Q: What does r2SCAN give for the (0001) surface plane of Pd2 Se3 (R-3c) (5.5 Å thick)?
A: The density of states within about 0.4 eV of the Fermi energy is 0.904 states/eV per atom.

Task: estimate the r2SCAN result for Ti3Ru2Fe (P4/mmm) (remark: doubtful: the average over energy may be far from the value at the Fermi level itself, and can even change the other way).
Answer: density of states within about 0.4 eV of the Fermi energy 0.317 states/eV per atom